We ran transition-state theory on HSE06-D3(BJ)//r2SCAN+rVV10 with a ωB97M-V cluster correction on the etch step (*O)2SiF2 + H2S(g) → (*O)SiF2(SH) + *OH (H2S breaking the Si-O back bond; once the site has reacted with 1 HF) on a-SiO$_{2}$ surface with OH coverage of 4.1 nm⁻² (at the silicon atom that originally has 1.57 and 1.58 Å Si-F bonds and 1.60 and 1.61 Å Si-O bonds, losing the 1.61 Å bond, 1.45 nm² per cell) (remark: r2SCAN+rVV10 missed its lab check on barriers; one patch of a glass that a learned potential made; one site of one small amorphous model; the surface is metastable, as it has a lower form) and found that its log10 of the elementary-step rate per free surface site in s⁻¹ from the gas at p = 1 Torr and T = 25 °C is -23.1, its log10 of the elementary-step rate per free surface site in s⁻¹ from the gas at p = 1 Torr and T = 250 °C is -12.4, its log10 of the elementary-step rate per free surface site in s⁻¹ from the gas at p = 1 Torr and T = 600 °C is -6.5, its log10 of the elementary-step rate constant in s⁻¹ from the adsorbed state at T = 25 °C is -19.5, its log10 of the elementary-step rate constant in s⁻¹ from the adsorbed state at T = 250 °C is -6.3 and its log10 of the elementary-step rate constant in s⁻¹ from the adsorbed state at T = 600 °C is 0.7. When the etch step (*O)2(*SiH)SiH + HCl(g) → (*O)2SiHCl + *SiH2 (HCl breaking the Si-Si dimer bond; O inserted in two of its back bonds) on Si(100)-(2×1), with one H on each dimer atom (1.18 nm² cell) is calculated with transition-state theory on ωB97M-V//r2SCAN+rVV10 (remark: r2SCAN+rVV10 missed its lab check on barriers), the log10 of the gas-surface reaction rate per open site in s⁻¹ at 1 Torr and 25 °C, gas phase as the initial state is -18.6, the log10 of the gas-surface reaction rate per open site in s⁻¹ at 1 Torr and 250 °C, gas phase as the initial state is -9.3, the log10 of the gas-surface reaction rate per open site in s⁻¹ at 1 Torr and 600 °C, gas phase as the initial state is -4.2 and the log10 k$_{ads}$→TS (s⁻¹) at 25 °C, adsorbed state as reactant is -11.4. We ran transition-state theory on HSE06-D3(BJ)//r2SCAN+rVV10 on the reaction Ge2H6(g) → GeH3* + GeH3* (dissociative adsorption; GeH3 goes to the Si atom and GeH3 to the Ge atom) at the two atoms of one dimer (bare Si and bare Ge) on H-passivated Si$_{0.5}$Ge$_{0.5}$(001)-2×1, except at the reaction site, pseudomorphic to Si with −2.0% in-plane strain (2.36 nm² slab cell) (remark: r2SCAN+rVV10 missed its lab check on barriers; a lower path may exist; one random arrangement of the alloy) and found that its common logarithm of the barrier-crossing frequency per free site, in s⁻¹, from the gas at 1 Torr and 400 °C is 0.9, its common logarithm of the barrier-crossing frequency per free site, in s⁻¹, from the gas at 1 Torr and 600 °C is 1.1, its common logarithm of the barrier-crossing frequency per free site, in s⁻¹, from the gas at 1 Torr and 800 °C is 1.3, its common logarithm of the barrier-crossing frequency per free site, in s⁻¹, from the gas at 1 Torr and 1000 °C is 1.5, its log10 k$_{ads}$→TS (k in s⁻¹) at 400 °C is 6.2 and its log10 k$_{ads}$→TS (k in s⁻¹) at 600 °C is 7.7.